DFT results

SrYAuTeSe2 [Cmcm]
functional: r2SCAN+rVV10
closest Au–Se contact distance: 2.61 angstrom
closest Au–Te contact distance: 2.77 angstrom
closest Y–Se contact distance: 2.91 angstrom
closest Sr–Se contact distance: 3.20 angstrom

Ca5Rh2Sb [I4/mcm]
functional: DFT (r2SCAN)
Rh–Rh nearest-neighbor distance: 2.62 angstrom
closest Ca–Rh contact distance: 2.97 angstrom
closest Ca–Sb contact distance: 3.33 angstrom

Zr2Rh6B [Fm-3m]
functional: DFT (r2SCAN)
closest Rh–B contact distance: 2.06 angstrom
closest Zr–Rh contact distance: 2.83 angstrom

Cu3Au7 [C2/m]
functional: DFT (r2SCAN)
closest Cu–Au contact distance: 2.68 angstrom

Fe14IrZn [Cmmm]
functional: DFT (r2SCAN)
Fe–Fe nearest-neighbor distance: 2.45 angstrom
closest Fe–Ir contact distance: 2.51 angstrom
closest Fe–Zn contact distance: 2.51 angstrom

BaPtBi [P63/mmc]
functional: r2SCAN+rVV10
closest Pt–Bi contact distance: 2.71 angstrom
closest Ba–Pt contact distance: 3.64 angstrom

RbHg3F7 [C2/m]
functional: DFT (r2SCAN)
closest Hg–F contact distance: 2.23 angstrom
closest Rb–F contact distance: 2.68 angstrom

Na2PbVBr6 [R3]
functional: r2SCAN+U+rVV10
closest V–Br contact distance: 2.67 angstrom
closest Na–Br contact distance: 2.85 angstrom
closest Pb–Br contact distance: 2.97 angstrom

NiPt5Ga2 [Pbam]
functional: DFT (r2SCAN)
closest Ni–Pt contact distance: 2.60 angstrom
closest Pt–Ga contact distance: 2.62 angstrom

Ba4GaAl3 [Pmm2]
functional: DFT (r2SCAN)
closest Ga–Al contact distance: 2.62 angstrom
Al–Al nearest-neighbor distance: 2.65 angstrom
closest Ba–Al contact distance: 3.52 angstrom
closest Ba–Ga contact distance: 3.54 angstrom

RhPd12Ag3 [P4/mmm]
functional: DFT (r2SCAN)
Pd–Pd nearest-neighbor distance: 2.74 angstrom
closest Rh–Pd contact distance: 2.74 angstrom
closest Pd–Ag contact distance: 2.78 angstrom

SrPtGa [Pnma]
functional: DFT (r2SCAN)
closest Pt–Ga contact distance: 2.66 angstrom
closest Sr–Pt contact distance: 3.12 angstrom